At the r2SCAN-D4//ωB97X-D3(BJ) level, the gas-phase dissociative electron attachment e⁻ + ZnMe2(NH3) → ZnMe(NH3) + CH3⁻ (remark: not checked against measurements) shows a thermodynamic energy threshold E_thr at 0 K of 3.08 eV.